Computed values

monoclinic HfTi3Zr8N4 in C2/m was studied in GGA-PBEsol, where its mean atomic volume equals 17 Å^3/atom.
Within mBEEF, a neutral N-site vacancy (site 3 of 3) in monoclinic YSc3In2N6 in C2 (supercell size: 36 atoms, reference: pure elements) (remark: doubtful: it includes the strain energy of another functional's geometry) is found to have a ΔE_f of 3.3 eV.
A nanosheet of rhombohedral PbZnTe2 in R3m (layer count 2) was studied in HSE06+D3, where its cleavage energy equals 0.2 J m-2.
Within GGA-PBEsol, tetragonal Nb2PdSi2 in P4/mbm is found to have a frequency of the lowest Γ-point optical mode (negative values denote imaginary frequencies) of 122.3 cm^-1.
Within HSE, S substituting for Bi in Ba2ZnBi2 in C2/c (1 in 12) (remark: doubtful: it includes the strain energy of another functional's geometry) is found to have an energy of substitution of -0.7 eV.
The (100) surface plane of monoclinic PtPd6Ag2 in C2/m (4.1 Å thick layer) was studied in GGA-PBEsol, where its work function equals 4.8 eV.
cubic Ti5Cu3 in Im-3m was studied in r2SCAN+rVV10 (remark: doubtful: the average over energy may be far from the value at the Fermi level itself, and can even change the other way), where its electronic DOS in a window of about ±0.4 eV centered on the Fermi energy equals 1.495 states/eV per atom.
C incorporated on the N sublattice (5-fold site) in orthorhombic Ca2NbN3 in Cmc21 (doped with 5.56% carbon) was studied in HSE, where its lattice parameter along the a axis equals 11.35 Å, its unit-cell parameter b equals 6.700 Å, its c-axis length equals 5.154 Å, its mean distance between the dopant and the closest atom equals 2.017 Å and its change in average atomic volume equals 1.193 %.
The (001) surface plane of tetragonal ScAu4 in I4/m (8.1 Å thick layer) was studied in GGA-PBEsol, where its electronic DOS in a window of about ±0.2 eV centered on the Fermi energy equals 0.547 states/eV per atom.
The (11-20) surface plane of trigonal PdNiIn2Bi in P3m1 (6.7 Å thick layer) was studied in r2SCAN+rVV10, where its electronic DOS in a window of about ±0.2 eV centered on the Fermi energy equals 0.500 states/eV per atom.
Within rev-vdW-DF2, the (11-20) surface of Y5P4Sb in R-3m (8.0 Å film) is found to have a computed bandgap of 0.0 eV.
A neutral H interstitial defect in hexagonal CoCN2 in P63/mmc (simulation box of 32 atoms) was studied in r²SCAN, where its greatest distance moved by any host atom equals 0.861 Å.
Within LDA, Si incorporated on the Ga sublattice (next to 4 As) in orthorhombic In2GaAs2Sb in Pmm2 (1 out of 4) is found to have a computed energy gap between occupied and unoccupied states of 0.000 eV.
Within OFR2, the (100) surface plane of monoclinic Pd4Au2Cu5 in C2/m (6.4 Å thick layer) is found to have a work function of 4.8 eV.
Within r²SCAN, B incorporated on the Ge sublattice in orthorhombic Cu2GeSe3 in Imm2 (1 out of 5) is found to have an electronic DOS in a window of about ±0.4 eV centered on the Fermi energy of 0.247 states/eV per atom.
Within LDA (VWN), the (110) surface of Zr2NbIn in P4/mmm (5.0 Å film) is found to have an electronic DOS in a window of about ±0.2 eV centered on the Fermi energy of 1.261 states/eV per atom.
A neutral Y-site vacancy in cubic Y2Ni2O7 in Fd-3m (supercell size: 44 atoms, reference: pure elements) was studied in r2SCAN+rVV10, where its ΔE_f equals 14.2 eV.
Within HSE, the (11-20) surface plane of trigonal Zr2TaC2N in P3m1 (4.8 Å thick layer) (remark: doubtful: it includes the strain energy of another functional's geometry) is found to have a specific surface energy of 3.3 J m-2.
Within HISS+SOC, the (110) surface plane of cubic ZrAuGa in F-43m (8.8 Å thick layer) is found to have a CBM depth below vacuum of 4.0 eV.
Within LDA, the (100) surface plane of CrB-type ScSi (5.9 Å thick layer) (remark: doubtful: it includes the strain energy of another functional's geometry) is found to have a specific surface energy of 2.1 J m-2.
Within HSE, monoclinic Ba2CaB2Se6 in C2/m is found to have a formation energy from the elements of -1.3 eV per atom.
cubic Pt3S2O2 in P4232 was studied in SevenNet-l3i5 (machine-learned potential), where its formation energy from the elements equals -0.1 eV per atom.
The (100) surface plane of tetragonal Sc5GeTe4 in I4/m (4.6 Å thick layer) was studied in HSE, where its computed bandgap equals 0.0 eV.
Within r²SCAN, H incorporated on the O sublattice (next to 2 Ga and 1 Ta) in wolframite-type GaTaO4 in P2/c (1 out of 16) is found to have an energy of substitution of 5.7 eV.